Calculated properties

tantalum molybdenum nitride (TaMoN₂) [P3m1, trigonal], uniaxial strain ∥ [0001]: +1% | WC | mean density of states in a window of roughly ±0.2 eV centred on EF: 0.326 states/eV per atom
titanium molybdenum nitride (Ti₃MoN₂) [Imm2, orthorhombic], uniaxial strain ∥ [001]: +3% | LDA+SOC | mean density of states in a window of roughly ±0.2 eV centred on EF: 0.711 states/eV per atom
potassium nickel selenide (KNi₂Se₂) [I4/mmm, tetragonal], (001) in-plane biaxial strain of +1% | AM05 | mean density of states in a window of roughly ±0.2 eV centred on EF: 1.101 states/eV per atom | E(ε) − E(0): 0.798 meV atom⁻¹ | average in-plane stress (tensile positive): 0.640 GPa
α-Pt₂Si, under 2.5 GPa | PBE | mean density of states in a window of roughly ±0.2 eV centred on EF: 0.252 states/eV per atom | average Fermi velocity: 10.41 10⁵ m/s | ħω_p (directional average): 7.150 eV | intraband plasma frequency ωp (E ∥ ab): 5.978 eV | Drude plasma energy ħω_p along the c axis: 9.050 eV | direction-averaged ρλ: 11.01 10⁻¹⁶ Ω m²